TASK gives H interstitial near the SiO₂–Si(111) interface (2.0 Å from interface 1 in a-SiO₂, bonded to 1 O for q = +1 and to 1 Si for q = -1) (remark: one site in one model; one charge is only metastable; its rebonding leaves an atom further out short of a bond; the defect moves or rebonds away from this site; its depth differs with its charge; the same calculation in HSE06 missed its lab check) a transition level above valence band of Si (0/-1) of 1.24 eV.

HSE06 hybrid DFT predicts that N_Si near the Si₃N₄/Si(001) interface (d_int = 9.0 Å (in Si, from interface #2)) (remark: one site in one model; this method missed its lab check) has a transition level above valence band of Si (+1/0) of 0.11 eV and a transition level above valence band of Si (0/-1) of 0.88 eV.